Calculated properties

Formula & Functional & Si-Si distance to the leaving ligand in the reactant [Å] & Total Wiberg-Mayer bond order to the leaving ligand & Relaxed force constant of the bond that breaks [N/m] & Electronic dissociation energy to unrelaxed fragments [kJ/mol] \\
\hline
gas-phase reaction Si(SiMe3)(NMe2)3 → Si(NMe2)3 + SiMe3 & PBE0-D3(BJ) & 2.360 & 0.85 & 162 & 327 \\